DFT results

formula  system  method  result
[Hf(C₂H₃O₂)(OH)₅]2- (solvent: water)  distorted pentagonal bipyramidal, singlet, ligand bound by 2 carboxyl O; ligand, in any protonation state: acetate  ωB97M-V/SMD//B3LYP-D4 with no outer waters  intrinsic atomic orbital charge on Hf 1.62 e; intrinsic atomic orbital charge on the acetate ligand -0.65 e; mean intrinsic atomic orbital charge per hydroxide ligand -0.59 e; intrinsic atomic orbital charge on the most positive H 0.374 e
neutral complex [Hf(C₂H₄NO₂)(OH)₃(H₂O)₂] in water  distorted pentagonal bipyramidal, singlet, ligand bound by 1 O on N and 1 carbonyl O, protonated at amide N; ligand, in any protonation state: acetohydroxamate  ωB97M-V/SMD//B3LYP-D4 with no outer waters  intrinsic atomic orbital charge on Hf 1.67 e; intrinsic atomic orbital charge on the acetohydroxamate ligand -0.43 e; mean intrinsic atomic orbital charge per water ligand 0.17 e; mean intrinsic atomic orbital charge per hydroxide ligand -0.53 e; intrinsic atomic orbital charge on the most positive H 0.439 e
[Hf(C₄H₃O₆)(OH)₃(H₂O)]2- (solvent: water)  distorted octahedral, singlet, ligand bound by 1 alcohol O and 1 carboxyl O, protonated at alcohol O; ligand, in any protonation state: L-tartrate  ωB97M-V/SMD//B3LYP-D4 with no outer waters  intrinsic atomic orbital charge on Hf 1.68 e; intrinsic atomic orbital charge on the L-tartrate ligand -2.18 e; mean intrinsic atomic orbital charge per hydroxide ligand -0.53 e; intrinsic atomic orbital charge on the water ligand 0.07 e; intrinsic atomic orbital charge on the most positive H 0.420 e
neutral complex [Hf(SO₃)(OH)₂(H₂O)₃] in water  pentagonal bipyramidal, singlet, ligand bound by 2 O; ligand, in any protonation state: sulfite  ωB97M-V/SMD//B3LYP-D4 with no outer waters  intrinsic atomic orbital charge on Hf 1.67 e; intrinsic atomic orbital charge on the SO3 ligand -1.31 e; mean intrinsic atomic orbital charge per water ligand 0.20 e; mean intrinsic atomic orbital charge per hydroxide ligand -0.48 e; intrinsic atomic orbital charge on the most positive H 0.443 e
aqueous [Hf(C6H5O7)(OH)2(H2O)2]⁻  capped octahedral, singlet, ligand bound by 1 alcohol O and 2 carboxyl O, protonated at carboxyl O; ligand, in any protonation state: citrate  ωB97M-V/SMD//B3LYP-D4 with no outer waters  intrinsic atomic orbital charge on Hf 1.71 e; intrinsic atomic orbital charge on the citrate ligand -2.04 e; mean intrinsic atomic orbital charge per water ligand 0.18 e; mean intrinsic atomic orbital charge per hydroxide ligand -0.51 e; intrinsic atomic orbital charge on the most positive H 0.434 e
[Hf(C₃H₂O₄)(OH)₃(H₂O)]- in aqueous media  distorted octahedral, singlet, ligand bound by 2 carboxyl O; ligand, in any protonation state: malonate  ωB97M-V/SMD//B3LYP-D4 with no outer waters  intrinsic atomic orbital charge on Hf 1.69 e; intrinsic atomic orbital charge on the malonate ligand -1.38 e; mean intrinsic atomic orbital charge per hydroxide ligand -0.49 e; intrinsic atomic orbital charge on the water ligand 0.17 e; intrinsic atomic orbital charge on the most positive H 0.437 e
neutral complex [Hf(CH₃O₃S)(OH)₃(H₂O)₂] in water  distorted octahedral, singlet, ligand bound by 1 sulfuryl O; ligand, in any protonation state: methanesulfonate  ωB97M-V/SMD//B3LYP-D4 with no outer waters  intrinsic atomic orbital charge on Hf 1.72 e; intrinsic atomic orbital charge on the methanesulfonate ligand -0.61 e; mean intrinsic atomic orbital charge per hydroxide ligand -0.46 e; mean intrinsic atomic orbital charge per water ligand 0.14 e; intrinsic atomic orbital charge on the most positive H 0.438 e
Hf(C₂H₆O₇P₂)(H₂O)₆²⁺ (aq)  square antiprismatic, singlet, ligand bound by 2 phosphoryl O, protonated at alcohol O and phosphoryl O ×2; ligand, in any protonation state: 1-hydroxyethane-1,1-diphosphonate  ωB97M-V/SMD//B3LYP-D4 with no outer waters  intrinsic atomic orbital charge on Hf 1.80 e; intrinsic atomic orbital charge on the 1-hydroxyethane-1,1-diphosphonate ligand -1.06 e; mean intrinsic atomic orbital charge per water ligand 0.21 e; intrinsic atomic orbital charge on the most positive H 0.451 e
[Hf(OH)₅(H₂O)]- in aqueous media  singlet with an octahedral ligand arrangement  ωB97M-V/SMD//B3LYP-D4 with no outer waters  intrinsic atomic orbital charge on Hf 1.66 e; mean intrinsic atomic orbital charge per hydroxide ligand -0.56 e; intrinsic atomic orbital charge on the water ligand 0.15 e; intrinsic atomic orbital charge on the most positive H 0.429 e